Calculated properties

Task: estimate the DFT-r2SCAN result for CuAgIn2Se2Te2 (P1).
Answer: longest In bond length in the first coordination shell 2.821 Å

Task: estimate the EAM (force field) result for Ti4Co3Cu (Pmmm) (remark: without LO-TO splitting).
Answer: top zone-centre optical mode 306 1/cm

Q: What does DFT-r2SCAN give for orthorhombic ordered Zn0.2Cd0.8S0.2Se0.8 (Imm2)?
A: The hole effective mass m_h* harmonically averaged over directions is 0.275 m_0.

Q: What does DFT-r2SCAN give for Ba3MgSe4 (Pm-3m)?
A: The hole effective mass m_h* harmonically averaged over directions is 0.418 m_0.

Q: What does r²SCAN+D3(BJ) give for BiNbO4 (Cmc21) (+2% biaxial strain in the (001) plane)?
A: The mean electronic dielectric constant ε_∞ is 5.955 and the n_avg (long-wavelength limit, mean over directions) is 2.440.

Task: estimate the DFT-r2SCAN result for tetragonal Mo5V3 (P4/mmm) ((001) plane strained biaxially by -1%).
Answer: min. optical phonon freq. at Γ (imag. as negative) 70.56 1/cm

Q: What does DFT-HSE06 give for YTaO4 (Cmc21) (on the lattice of LaTaO4)?
A: The average nearest-neighbor distance is 2.009 Å and the mean Y-site bond distance (CN = 9) is 2.613 Å.

Q: What does DFT-r2SCAN give for rhombohedral CoO2Pt (R-3m) (+2.4% (0001) biaxial strain, out-of-plane dimension fixed) (remark: without LO-TO splitting)?
A: The top zone-centre optical mode is 701 1/cm.
When unstrained CoO2Pt (delafossite, R-3m) is measured, the highest zone-centre phonon is 728 cm⁻¹ (A1g, highest of Raman-active modes only, Raman scattering).

Task: estimate the WC result for B2 MnNi (Pm-3m) (+4.5% [111] uniaxial strain).
Answer: magnetization M 2.20 μB per atom

Q: What does DFT-PBEsol give for monoclinic Mo2O8Zr (C2/c) (-2.25% [001] uniaxial strain)?
A: The energy difference ΔE with respect to the unstrained lattice is 3.159 meV/atom and the σ_uniaxial (tensile > 0) is -3.498 GPa.

Q: What does DFT-HSE06 give for tetragonal GeIn2N4Zn (I-42m)?
A: The theoretical VBM–CBM gap is 1.57 eV.

Task: estimate the DFT-PBEsol result for rhombohedral As2BeNa4 (R-3m) (remark: doubtful).
Answer: static k value 10.1